Simulation summary

bare (100) face of TiN, reaction WCl5 → WCl4* + Cl* at a full inhibitor layer of acetylacetone (enol) (bound by Hacac → C5H7O2* + ½ H2; 3.4 per nm²), in-plane cell area 1.78 nm²; optB88-vdW//r2SCAN+rVV10 (remark: not checked against measurements); apparent barrier (transition state vs. separated reactants) 0.07 eV; inhibitor-induced shift in transition-state energy (inhibited minus uninhibited surface, each at its best site) 4.54 eV; energy change of reaction from isolated reactants to adsorbed products -0.75 eV
amorphous Si<sub>3</sub>N<sub>4</sub> with 4.3 NH<sub>2</sub> and 4.3 NH per 100 Å² of surface, reaction [C4H11O3Si]* + Ru(tmm)(CO)3 → [C4H11O3Si]Ru(tmm)(CO)2* + CO (Ru(tmm)(CO)3 = tricarbonyl(trimethylenemethane)ruthenium) at a full inhibitor layer of butyltrihydroxysilane (bound by Si(nBu)(OH)3 + NH2* → SiC4H11O3* + NH3; 3.4 per nm²), less one molecule per cell,, in-plane cell area 1.16 nm²; HSE06-D3(BJ)//r2SCAN+rVV10 (remark: not checked against measurements; its edge-sharing tetrahedra may be unusually reactive; one patch of a glass that a learned potential made; the reference layer relaxed to a lower form; the slab has a lower form); apparent barrier (transition state vs. separated reactants) 1.25 eV; activation energy E<sub>a</sub> referenced to the adsorbed state 1.95 eV; energy change of reaction from isolated reactants to adsorbed products 0.89 eV; overall reaction energy, separated reactants to separated products 0.91 eV
amorphous HfO2 with 6.7 OH per nm², reaction Hf(NMe2)4 → HfC8H24N4(H)* (in which the surface's O-H bond parts, with what it took from the surface in brackets; Hf(NMe2)4 = tetrakis(dimethylamido)hafnium) at a full inhibitor layer of butylphosphonic acid (bound by BuPO3H2 + OH* → PC4H10O3* + H2O; 3.3 per nm²), less one molecule per cell,, 1.19 nm² cell; r2SCAN+rVV10 (remark: not checked against measurements; from a constrained structure, not a true saddle; one patch of a glass that a learned potential made); apparent barrier (transition state vs. separated reactants) -1.09 eV; inhibitor-induced shift in transition-state energy (inhibited minus uninhibited surface, each at its best site) 1.37 eV
methylated amorphous SiO2 (a model of SiOCH), with 2.8 Si-CH3 and 1.4 OH per nm², reaction O-H* + RuCp2 → O-Ru(C5H5)* + CpH (RuCp2 = bis(cyclopentadienyl)ruthenium) at a full inhibitor layer of (dimethylamino)trimethylsilane (bound by SiMe3(NMe2) + H* → SiC3H9* + C2H7N; 0.7 per nm²), 1.45 nm² cell; rev-vdW-DF2//r2SCAN+rVV10 (remark: not checked against measurements; one patch of a glass that a learned potential made; the slab may have a lower form); apparent barrier (transition state vs. separated reactants) 1.93 eV; activation energy E<sub>a</sub> referenced to the adsorbed state 2.48 eV; inhibitor-induced shift in transition-state energy (inhibited minus uninhibited surface, each at its best site) 0.56 eV; energy change of reaction from isolated reactants to adsorbed products 1.09 eV; overall reaction energy, separated reactants to separated products 2.57 eV
clean Ru(0001), reaction Ta(NMe2)5 → Ta(NMe2)4* + NMe2* (Ta(NMe2)5 = pentakis(dimethylamido)tantalum) at a full inhibitor layer of acetylacetone (enol) (bound by Hacac → C5H7O2* + ½ H2; 2.5 per nm²), in-plane cell area 1.57 nm²; r2SCAN+rVV10 (remark: not checked against measurements; from a constrained structure, not a true saddle; the inhibitors move aside, over an unknown barrier); apparent barrier (transition state vs. separated reactants) 1.78 eV; activation energy E<sub>a</sub> referenced to the adsorbed state 2.85 eV; inhibitor-induced shift in transition-state energy (inhibited minus uninhibited surface, each at its best site) 4.10 eV
amorphous Ta2O5 with 4.7 OH per nm², reaction O-[C4H12NSi]* + MoCl5 → O-MoCl4* + [C4H12NSi]Cl at a full inhibitor layer of bis(dimethylamino)dimethylsilane (bound by SiMe2(NMe2)2 + H* → SiC4H12N* + C2H7N; 3.1 per nm²), less one molecule per cell,, 1.27 nm² cell; rev-vdW-DF2//r2SCAN+rVV10 (remark: not checked against measurements; an unconfirmed saddle; one patch of a glass that a learned potential made; other bonds change too; the slab has a lower form); apparent barrier (transition state vs. separated reactants) 0.79 eV
clean W(110), reaction Mo(NtBu)2(NMe2)2 → Mo(NtBu)2(NMe2)* + NMe2* (Mo(NtBu)2(NMe2)2 = bis(tert-butylimido)bis(dimethylamido)molybdenum) at a full inhibitor layer of acetylacetone (enol) (bound by Hacac → C5H7O2* + ½ H2; 2.7 per nm²), in-plane cell area 1.48 nm²; rev-vdW-DF2//r2SCAN+rVV10 (remark: not checked against measurements; from a constrained structure, not a true saddle); apparent barrier (transition state vs. separated reactants) 3.62 eV; activation energy E<sub>a</sub> referenced to the adsorbed state 4.35 eV; inhibitor-induced shift in transition-state energy (inhibited minus uninhibited surface, each at its best site) 8.37 eV
bare Cu(111), reaction [C6H5N]H* + Hf(NO3)4 → [C6H5N]Hf(NO3)3* + HNO3 at a full inhibitor layer of aniline (bound by aniline → C6H6N* + ½ H2; 5.4 per nm²), 1.48 nm² cell; optB88-vdW//r2SCAN+rVV10 (remark: not checked against measurements; a lower path may exist; from a constrained structure, not a true saddle); apparent barrier (transition state vs. separated reactants) 7.53 eV; activation energy E<sub>a</sub> referenced to the adsorbed state 8.20 eV